crystal  symmetry  theory  result
C14H10F6N2  P-1  r2SCAN+rVV10 shifted to the HSE06 gap  refractive index at 589 nm in a direction 52° from the a axis 1.54; refractive index at 589 nm in a direction 41° from the a axis 1.63; refractive index at 589 nm in a direction 36° from the b axis 1.86
BiZnO3  R3  r2SCAN shifted to the HSE06 gap  real part of the refractive index at 589 nm with the electric field perpendicular to c 3.02; refractive index along the c axis at 589 nm 2.75
Cs2Zr7CI18  R-3  r2SCAN shifted to the HSE06 gap+SOC  real part of the refractive index at 589 nm with the electric field perpendicular to c 2.84; refractive index along the c axis at 589 nm 2.79
SrAg2F8  I-4  r2SCAN shifted to the HSE06 gap  real part of the refractive index at 589 nm with the electric field perpendicular to c 1.90; refractive index along the c axis at 589 nm 1.61
Rb2NaHoCl6  I4/m  r2SCAN+rVV10 shifted to the HSE06 gap  real part of the refractive index at 589 nm with the electric field perpendicular to c 1.67; refractive index along the c axis at 589 nm 1.68
K2ReBr5Cl  I4mm  r2SCAN+rVV10 shifted to the HSE06 gap  real part of the refractive index at 589 nm with the electric field perpendicular to c 2.08; refractive index along the c axis at 589 nm 2.03
Rb4N2Cl3  C2/c  r2SCAN+rVV10 shifted to the HSE06 gap  refractive index at 589 nm for light polarized along b 1.56; refractive index at 589 nm in a direction 13° from the a axis 1.57; refractive index at 17° from [001] at a wavelength of 589 nm 1.63
Cs2NaTlI4  P2/m  r2SCAN+rVV10 shifted to the HSE06 gap  refractive index (589 nm, nearly ⊥ ab plane) 1.94; refractive index at 589 nm for light polarized along b 1.95; refractive index at 589 nm in a direction 9° from the a axis 1.97
Rb3Dy2TmO6  C2/m  r2SCAN shifted to the HSE06 gap  refractive index along c* at a wavelength of 589 nm 1.81; n (E ∥ a, λ = 589 nm) 1.88; refractive index at 589 nm for light polarized along b 1.88
Ba2CaCuMo2F14  C2/c  r2SCAN+U shifted to the HSE06 gap  refractive index at 589 nm in a direction 39° from the a axis 1.60; refractive index at 39° from [001] at a wavelength of 589 nm 1.70; refractive index at 589 nm for light polarized along b 1.70
Ba(H2S)(SH)2  Pmc2_1  r2SCAN+rVV10 shifted to the HSE06 gap  n (E ∥ a, λ = 589 nm) 1.96; refractive index at 589 nm for light polarized along b 1.99; refractive index along the c axis at 589 nm 1.87
Rb4As2O7  C2  r2SCAN shifted to the HSE06 gap  refractive index at 38° from [001] at a wavelength of 589 nm 1.62; refractive index at 589 nm for light polarized along b 1.64; refractive index at 589 nm in a direction 24° from the a axis 1.65